CaMg₂InO in P4/mmm by LAK -> near-Fermi-level density of states (DOS, window half-width ≈ 0.4 eV) 0.270 states/eV per atom
hexagonal vanadium diboride by GGA-PBEsol -> near-Fermi-level density of states (DOS, window half-width ≈ 0.4 eV) 0.388 states/eV per atom